DFT results

[r2SCAN+SOC] SrPt₄Ga₂ (P4₂/mnm): computed band gap = 0.0 eV
[HSE12s] BaPd2Sb2 (P4/nmm): computed band gap = 0.0 eV